DFT results

Y$_2$CI$_2$ in P$\bar{3}$m1, temperature: 300, bands: hse06, carriers: electrons, doping: 19
functional: perturbation theory (r2SCAN)
electronic permittivity, as AMSET was given it: 7.7

MgZrNi2Bi2 in I-42d, temperature: 300
functional: a constant relaxation time in r2SCAN with spin-orbit coupling
Seebeck coefficient without doping at 300 K: 129 μV/K

Sn$_4$LiKTe$_5$ in I$\bar{4}$
functional: DFT (PBE)
hole mass in the heaviest direction: 0.43 mₑ
density-of-states mass of the holes: 1.93 mₑ
holes' distance to the next band at their edge: 0.45 eV
holes' least distance to the next band, among the states near their edge: 0.12 eV
complexity factor of the electrons: 5.7

CsGe$_4$Se$_{10}$H$_3$ in R3
functional: r2SCAN+rVV10
energy of formation: -0.34 eV/atom

NaBF4 in Pmn21
functional: r2SCAN meta-GGA
largest coupling of a longitudinal thickness vibration: 27.5 %
largest longitudinal piezoelectric stress coefficient: 0.78 C/m²
largest transverse coefficient e31,f of a clamped film: 1.29 C/m²
largest harvesting figure e31,f²/ε: 24.4 GPa
largest coupling of a shear thickness vibration: 48.6 %

Sn$_2$SrAs$_2$ in P$\bar{3}$m1
functional: r2SCAN meta-GGA
energy of formation: -0.59 eV/atom

NiLi$_2$P$_2$ in P4/mbm
functional: r2SCAN meta-GGA
volume: 13.4 Å³/atom

Hf2BrCl in R3m, temperature: 300, doping: 20
functional: DFT (PBE)
conductivity mass with 10²⁰ electrons per cm³ at 300 K: 1.03 mₑ
complexity factor with 10²⁰ electrons per cm³ at 300 K: 5.3
peak power factor with electrons at 300 K for 10 fs along the best axis: 23.8 μW/(cm K²)
conductivity mass with 10²⁰ holes per cm³ at 300 K: 1.00 mₑ
complexity factor with 10²⁰ holes per cm³ at 300 K: 1.5

antimony sulfobromide in Pnma
functional: a calculation of effective masses (r2SCAN on HSE06+D3's structure, without spin-orbit coupling)
mean hole mass: 0.83 mₑ
density-of-states mass of the electrons: 1.46 mₑ
electron mass in the lightest direction in r2SCAN: 0.26 mₑ
electron mass in the heaviest direction: 1.74 mₑ
electrons' distance to the next band at their edge: 0.29 eV
density-of-states mass of the holes: 1.24 mₑ

KGeF$_3$ in P2$_1$/m
functional: HSE06+D3
energy of formation: -2.57 eV/atom

gallium selenide in P3m1
functional: HSE06 hybrid DFT
theoretical least direct gap: 1.79 eV
measured: GaSe (phase not stated): smallest direct gap = 2.11 eV (77 K, at zone centre, electroreflectance)

AlMnOs$_2$ in Fm$\bar{3}$m
functional: r2SCAN, from the Fermi surface
mean plasma frequency: 2.94 eV

Ba$_3$CoC$_3$N$_3$ in P6$_3$/m
functional: r2SCAN meta-GGA
share of the lattice thermal conductivity that is tunnelling between modes at 300 K by the Boltzmann equation in r2SCAN: 6 %
ratio of the lattice thermal conductivity in r2SCAN at 300 K in the best direction to that in the worst: 2.0
lattice thermal conductivity in r2SCAN at 300 K in the worst direction: 2.12 W/(m K)
mean width of the phonons, as a share of their frequency, in r2SCAN at 300 K: 2.9 %
lattice thermal conductivity in its best direction at 300 K by the Boltzmann equation in r2SCAN: 4.19 W/(m K)
free path beyond which half of the heat is carried at 300 K by the Boltzmann equation in r2SCAN: 45.3 nm

GaCdLiF$_6$ in P$\bar{3}$1c
functional: r2SCAN, an upper bound
depth of the polar well: 0.0 meV per atom
barrier to reversing the polarisation: 0.0 meV per atom

InCd$_2$Dy in P4/mmm
functional: PBEsol, at 300 K with vibrations
volume at 300 K with vibrations by PBEsol: 23.20 Å³ per atom

SnAlBaH in P3m1
functional: r2SCAN meta-GGA
theoretical band gap: 0.90 eV